Simulation summary

Within PET-OMAD-S (machine-learned potential), Ga2AlBAs4 (I-42m, no. 121) is found to have an energy of formation of -0.2 eV/atom. Within WC, magnesium hafnium phosphide (MgHf3P4) (Pm-3m, no. 221) is found to have an energy of formation of -1.1 eV/atom. Within N12, strontium tin oxide (SrSnO3) (Cmcm, no. 63) (remark: doubtful: it includes the strain energy of another functional's geometry) is found to have an energy of formation of -2.2 eV/atom. Within DFT-LDA, intermetallic Al4Ga (I4/m, no. 87) is found to have an energy of formation of 0.0 eV/atom. Within PET-MAD-S 1.6 (machine-learned potential), RuAgZn2 (Fm-3m) is found to have an energy of formation of 0.0 eV/atom. Within PET-OMat-S (machine-learned potential), ZrNi2As2 (P-3m1) is found to have an energy of formation of -0.6 eV/atom. Ba2AuO2Br (R-3m, no. 166) was studied in RPA@r2SCAN, where its energy of formation equals -2.2 eV/atom. MgHfIrIn (F-43m) was studied in DFT (PBEsol), where its energy of formation equals -0.4 eV/atom. Within r2SCAN meta-GGA, sodium zinc antimonide (NaZnSb) (P63/mmc, no. 194) is found to have an energy of formation of -0.4 eV/atom. Within SevenNet-0 (machine-learned potential), Hf2SiGeO8 (I-4m2, no. 119) is found to have an energy of formation of -2.9 eV/atom. Within rMS-RPBEl, rubidium lithium iridium chloride (Rb2LiIrCl6) (I4/m, no. 87) (remark: doubtful) is found to have an energy of formation of -1.2 eV/atom. Within r2SCAN meta-GGA, P2O5 (Fdd2) is found to have an energy of formation of -2.1 eV/atom. As measured, P2O5 (Fdd2) has a formation enthalpy of -3096 kJ/mol for P4O10 (orthorhombic, 298 K). rubidium zinc arsenide (RbZnAs) (P-6m2, no. 187) was studied in PET-OMat-S (machine-learned potential), where its energy of formation equals -0.4 eV/atom. Within DFT-LDA, Li2CuPS4 (I-4, no. 82) is found to have an energy of formation of -0.8 eV/atom. Within PET-OMAD-S (machine-learned potential), YScCS (P-6m2, no. 187) is found to have an energy of formation of -1.3 eV/atom. intermetallic Mo3In (Pm-3n, no. 223) was studied in r2SCAN+SOC, where its energy of formation equals 0.1 eV/atom.